r²SCAN predicts that Ir₁₂Ca₂P₇ in P-3, #147 has a Ca 3d partial density of states at the Fermi level per eV per Ca atom of 0.20, an Ir 5d partial density of states at the Fermi level per eV per Ir atom of 0.66 and a P 3p partial density of states at the Fermi level per eV per P atom of 0.20.
r²SCAN gives Al₅Ni₄Y₂ in Fmmm, #69 an Y 4d partial density of states at the Fermi level per eV per Y atom of 0.46, a Ni 3d partial density of states at the Fermi level per eV per Ni atom of 0.40 and an Al 3p partial density of states at the Fermi level per eV per Al atom of 0.28.
r²SCAN gives Re₁₃Ce₈B₁₂ in R-3m, #166 a Ce 5d partial density of states at the Fermi level per eV per Ce atom of 0.41, a Ce 4f partial density of states at the Fermi level per eV per Ce atom of 1.80, a Re 5d partial density of states at the Fermi level per eV per Re atom of 0.61 and a B 2p partial density of states at the Fermi level per eV per B atom of 0.12.
r²SCAN predicts that HoFe2Ge2 in I4/mmm has a Ho 5d partial density of states at the Fermi level per eV per Ho atom of 0.35, a Fe 3d partial density of states at the Fermi level per eV per Fe atom of 0.40, a Ge 4s partial density of states at the Fermi level per eV per Ge atom of 0.015 and a Ge 4p partial density of states at the Fermi level per eV per Ge atom of 0.15.
r²SCAN gives Sc4CuZn2Al in R-3m a Sc 3d partial density of states at the Fermi level per eV per Sc atom of 0.87, a Cu 3d partial density of states at the Fermi level per eV per Cu atom of 0.14, a Zn 3d partial density of states at the Fermi level per eV per Zn atom of 0.016 and an Al 3p partial density of states at the Fermi level per eV per Al atom of 0.24.
r²SCAN gives Heusler GaHfNi₂ a Ni 3d partial density of states at the Fermi level per eV per Ni atom of 0.73, a Hf 5d partial density of states at the Fermi level per eV per Hf atom of 0.72, a Ga 4s partial density of states at the Fermi level per eV per Ga atom of 0.024 and a Ga 4p partial density of states at the Fermi level per eV per Ga atom of 0.36.
r²SCAN gives Ga₃V₄Sc₂C₃ in C2/c, #15 a Sc 3d partial density of states at the Fermi level per eV per Sc atom of 0.60, a V 3d partial density of states at the Fermi level per eV per V atom of 1.09, a Ga 4s partial density of states at the Fermi level per eV per Ga atom of 0.033, a Ga 4p partial density of states at the Fermi level per eV per Ga atom of 0.14 and a C 2p partial density of states at the Fermi level per eV per C atom of 0.062.
r²SCAN gives SrAg5Se4 in Immm an Ag 4d partial density of states at the Fermi level per eV per Ag atom of 0.23, a Sr 4d partial density of states at the Fermi level per eV per Sr atom of 0.14 and a Se 4p partial density of states at the Fermi level per eV per Se atom of 0.84.
r²SCAN predicts that LiEu2Ge3 in Pnnm has a Eu 5d partial density of states at the Fermi level per eV per Eu atom of 0.31, a Eu 4f partial density of states at the Fermi level per eV per Eu atom of 1.23, a Ge 4s partial density of states at the Fermi level per eV per Ge atom of 0.005 and a Ge 4p partial density of states at the Fermi level per eV per Ge atom of 0.18.
r²SCAN predicts that SrCo2Al5 in Immm has a Sr 4d partial density of states at the Fermi level per eV per Sr atom of 0.38, a Co 3d partial density of states at the Fermi level per eV per Co atom of 1.11 and an Al 3p partial density of states at the Fermi level per eV per Al atom of 0.33.
r²SCAN gives Sn₂AgCa₂ in C2/m, #12 a Ca 3d partial density of states at the Fermi level per eV per Ca atom of 0.25, an Ag 4d partial density of states at the Fermi level per eV per Ag atom of 0.062, a Sn 5s partial density of states at the Fermi level per eV per Sn atom of 0.016 and a Sn 5p partial density of states at the Fermi level per eV per Sn atom of 0.45.
r²SCAN predicts that BaCu8Zn4 in I4/mmm has a Ba 5d partial density of states at the Fermi level per eV per Ba atom of 1.13, a Cu 3d partial density of states at the Fermi level per eV per Cu atom of 0.11 and a Zn 3d partial density of states at the Fermi level per eV per Zn atom of 0.013.
r²SCAN gives ScZnInGa in Pmmm a Sc 3d partial density of states at the Fermi level per eV per Sc atom of 0.59, a Zn 3d partial density of states at the Fermi level per eV per Zn atom of 0.009, an In 5s partial density of states at the Fermi level per eV per In atom of 0.024, an In 5p partial density of states at the Fermi level per eV per In atom of 0.20, a Ga 4s partial density of states at the Fermi level per eV per Ga atom of 0.022 and a Ga 4p partial density of states at the Fermi level per eV per Ga atom of 0.17.
r²SCAN predicts that In8Ga in I4/mmm has an In 5s partial density of states at the Fermi level per eV per In atom of 0.13, an In 5p partial density of states at the Fermi level per eV per In atom of 0.24, a Ga 4s partial density of states at the Fermi level per eV per Ga atom of 0.11 and a Ga 4p partial density of states at the Fermi level per eV per Ga atom of 0.28.
r²SCAN predicts that Au₂Ni₇La₃ in R-3m, #166 has a La 5d partial density of states at the Fermi level per eV per La atom of 0.50, a La 4f partial density of states at the Fermi level per eV per La atom of 0.059, a Ni 3d partial density of states at the Fermi level per eV per Ni atom of 0.49 and an Au 5d partial density of states at the Fermi level per eV per Au atom of 0.079.
r²SCAN gives Mg12Pd6Ga in R-3 a Pd 4d partial density of states at the Fermi level per eV per Pd atom of 0.15, a Ga 4s partial density of states at the Fermi level per eV per Ga atom of 0.095 and a Ga 4p partial density of states at the Fermi level per eV per Ga atom of 0.58.
r²SCAN predicts that Ag₃SrSi in P4/nmm, #129 has a Sr 4d partial density of states at the Fermi level per eV per Sr atom of 0.80, an Ag 4d partial density of states at the Fermi level per eV per Ag atom of 0.040 and a Si 3p partial density of states at the Fermi level per eV per Si atom of 0.29.
r2SCAN+rVV10 gives TiBaTe₃ in C222₁, #20 a Ba 5d partial density of states at the Fermi level per eV per Ba atom of 0.032, a Ti 3d partial density of states at the Fermi level per eV per Ti atom of 0.36, a Te 5s partial density of states at the Fermi level per eV per Te atom of 0.003 and a Te 5p partial density of states at the Fermi level per eV per Te atom of 0.13.
r²SCAN gives Co₂ScP₂ in I4/mmm, #139 a Sc 3d partial density of states at the Fermi level per eV per Sc atom of 0.37, a Co 3d partial density of states at the Fermi level per eV per Co atom of 0.43 and a P 3p partial density of states at the Fermi level per eV per P atom of 0.12.
r²SCAN predicts that Al₂Zn₂La in P4/nmm, #129 has a La 5d partial density of states at the Fermi level per eV per La atom of 0.64, a La 4f partial density of states at the Fermi level per eV per La atom of 0.067, a Zn 3d partial density of states at the Fermi level per eV per Zn atom of 0.012 and an Al 3p partial density of states at the Fermi level per eV per Al atom of 0.27.
r²SCAN gives In₂IrCoLa₆ in I4/mmm, #139 a La 5d partial density of states at the Fermi level per eV per La atom of 0.81, a La 4f partial density of states at the Fermi level per eV per La atom of 0.12, a Co 3d partial density of states at the Fermi level per eV per Co atom of 0.22, an Ir 5d partial density of states at the Fermi level per eV per Ir atom of 0.22, an In 5s partial density of states at the Fermi level per eV per In atom of 0.014 and an In 5p partial density of states at the Fermi level per eV per In atom of 1.44.
r²SCAN gives Sr2Cu2Si in C2/c a Sr 4d partial density of states at the Fermi level per eV per Sr atom of 0.28, a Cu 3d partial density of states at the Fermi level per eV per Cu atom of 0.047 and a Si 3p partial density of states at the Fermi level per eV per Si atom of 0.16.
r²SCAN gives Ir₄CaP₃ in P4/mmm, #123 a Ca 3d partial density of states at the Fermi level per eV per Ca atom of 0.16, an Ir 5d partial density of states at the Fermi level per eV per Ir atom of 0.22 and a P 3p partial density of states at the Fermi level per eV per P atom of 0.14.
r2SCAN+U gives Ir₂NiF₉ in P321, #150 a Ni 3d partial density of states at the Fermi level per eV per Ni atom of 0.011, an Ir 5d partial density of states at the Fermi level per eV per Ir atom of 1.21 and a F 2p partial density of states at the Fermi level per eV per F atom of 0.10.